Computed values

Q: What does r2SCAN on r2SCAN+rVV10 geometries give for a surface Hf atom (bonded to 6 O, and to O of the adsorbate; 1.5 Å below the adsorbate-free surface's top heavy atom) beside the adsorbed product of the step O-MoCl4* + H2O → O-MoCl3(OH)* + HCl (earlier: MoCl5 binds at O-H and loses Cl as HCl) on hydroxyl-covered monoclinic HfO2(-111) with OH densities of 2.3 nm⁻² (terminal) and 2.3 nm⁻² (bridging) (at a coverage of 0.76/nm²) (remark: the product may have lower forms)?
A: The Q_Bader of Hf (ground state) is 2.67 e and the Q_Bader of Hf (final state, incl. core-hole charge) is 2.82 e.